First-principles data

r²SCAN predicts that a Si dangling bond (backed by three Si, a model of the Pb1 centre) near the interface of SiO2 on Si(001) (model 4) (0.8 Å into the Si from interface 2) (remark: one site in one model; one charge is only metastable; the same calculation in HSE06 failed its lab check) has a transition level above valence band of Si (+1/0) of -0.29 eV and a transition level above valence band of Si (0/-1) of 0.79 eV.